Computed values

an O vacancy near the interface of amorphous HfO2 on amorphous In2O3, 6.5 Å into the amorphous In2O3 from interface 1, at a site bonded to 4 In | HSE06 hybrid DFT (remark: one site in one model; shallow levels aren't counted; a lower structure may be missing) | q for E_VBM ≤ E_F ≤ E_CBM in a-In2O3: 2 e